| Formula | Symmetry | System | Method | Result |
|---|---|---|---|---|
| (010) V1 W1 surface | Cmmm | 6.6 Å thick film | PBEsol | work function 4.93 eV |
| Sr3As4 | Fdd2 | (010) surface, 4.4 Å film | r2SCAN | ionization potential 3.48 eV |